Task: estimate the PET-MAD-S 1.6 (machine-learned potential) result for Rb3TaCO8 [Cm].
Answer: bulk modulus 28 GPa

Task: estimate the PBEsol result for BaMgAg2Al [I-4m2].
Answer: bulk modulus 49 GPa

Q: What does PET-OMat-S (machine-learned potential) give for orthorhombic Ce3Pt4Ge2Si2 [Immm]?
A: The bulk modulus is 113 GPa.

Task: estimate the PBEsol result for cubic ScPtAgAl [F-43m].
Answer: bulk modulus 141 GPa